Crystal & Space group & System & Method & Remark & Result \\
\hline
trigonal VMo$_2$TaS$_8$ & P3m1 & Va$_{S}^{0}$ defect (site 6 of 8), 36-atom simulation cell & HSE06+D3(BJ) & doubtful & spin polarisation near the Fermi level -22.62 %; net spin moment of the cell 5.336 μB \\
Zr$_2$TiZn$_3$ & - & film, in (101) orientation,, ~12 Å slab cut parallel to {310} of the cubic parent structure, with Mg occupying the outermost Zn sites & DFT (r2SCAN) & - & spin polarisation near the Fermi level 12.52 %; largest spin moment on one atom 1.032 μB \\
Hf6CuTe2 & - & (10-10) film, about 13 Å thick (on the ordered crystal's own axes), with Ti for the outermost Hf & DFT (r2SCAN) & - & spin polarisation near the Fermi level 25.35 %; largest spin moment on one atom 1.340 μB \\
Mg4MnNi7 & C2221 & middle pair & DFT (LDA) & doubtful & spin polarisation near the Fermi level -1.87 %; net spin moment of the cell 6.273 μB \\
hexagonal Y$_2$Co$_3$Ge & P6$_3$/mmc & (10$\bar{1}$0) facet, d$_{slab}$ = 4.5 Å & HSE12s & doubtful & spin polarisation near the Fermi level 12.85 % \\
cubic perovskite BaNbO$_3$ & Pm$\bar{3}$m & Mo$_{Nb}$ defect, 1 of 8 replaced & DFT-PBEsol & doubtful & spin polarisation near the Fermi level -8.94 %; net spin moment of the cell 0.765 μB \\
trigonal AcIrCoO$_6$ & P312 & Ac$_{i}^{0}$ defect, 27-atom simulation cell & DFT (r2SCAN) & - & spin polarisation near the Fermi level -4.16 %; net spin moment of the cell 1.956 μB; largest spin moment on one atom 0.973 μB \\
Ru2Cl5I & Amm2 & Mn substituting for Ru, 1 in 8 & hybrid DFT (HSE06) & - & spin polarisation near the Fermi level 38.79 %; largest spin moment on one atom 4.352 μB \\
tetragonal MnCu$_3$Al$_4$ & P4/mmm & (110) facet, d$_{slab}$ = 10.3 Å & DFT-PBEsol & - & spin polarisation near the Fermi level -14.19 %; largest spin moment on one atom 2.829 μB \\
monoclinic Fe$_4$ZnGa & C2/m & (110) facet, d$_{slab}$ = 14.0 Å & hybrid DFT (HSE06) & doubtful & spin polarisation near the Fermi level -17.96 % \\
TaFeGe & P-62m & Al substituting for Ge (next to 6 Fe and 3 Ta), 11.1% Al & HSEsol & - & spin polarisation near the Fermi level 10.33 %; largest spin moment on one atom 2.621 μB \\
cubic InCu$_2$Ce & Fm$\bar{3}$m, No. 225 & Au replacing Cu, site fraction 1/16 & hybrid DFT (HSE06) & doubtful & spin polarisation near the Fermi level -2.88 %; net spin moment of the cell 8.406 μB; largest spin moment on one atom 0.961 μB \\
tetragonal Co$_4$CuGa$_5$ & P4/mmm & (110) facet, d$_{slab}$ = 4.0 Å & hybrid DFT (HSE06) & doubtful & spin polarisation near the Fermi level 8.95 % \\
trigonal LiCeCu$_2$P$_2$ & P$\bar{3}$m1 & (11$\bar{2}$0) facet, d$_{slab}$ = 7.9 Å & DFT-PBEsol & - & spin polarisation near the Fermi level 85.14 %; largest spin moment on one atom 0.880 μB \\
CmSe2 & P4/nmm & As substituting for Se (8-fold site), 1 in 16 & DFT (LDA) & doubtful & spin polarisation near the Fermi level -8.70 %; net spin moment of the cell 55.34 μB \\
rhombohedral RuNiCu$_2$ & R3m & (11$\bar{2}$0) facet, d$_{slab}$ = 6.4 Å & DFT (r2SCAN) & - & spin polarisation near the Fermi level -14.80 %; largest spin moment on one atom 1.208 μB \\